Calculated properties

AlGa2N8Nb3 (Pm) by rev-vdW-DF2 -> electron band mass 1.02 m0
Mg3NP (Pnma) by LDA -> electron band mass 0.27 m0
AlGaN8Sc4Y2 (Fmmm) by SCAN (remark: doubtful) -> electron band mass 0.34 m0
2H-MoTe2 (P6_3/mmc), nanosheet, 2 ML by vdW-DF-cx -> electron band mass 0.56 m0
Zr2AsP3S12 (Pm) by PBE -> electron band mass 0.85 m0
Al4P3As (Cm) by PBEsol (remark: doubtful) -> electron band mass 0.31 m0
Hf4ZrSe10 (C2/m) by LDA (remark: doubtful: the gap is so narrow that the bands may be inverted) -> electron band mass 0.42 m0
double perovskite Ba2LiO6Re by LDA -> electron band mass 0.88 m0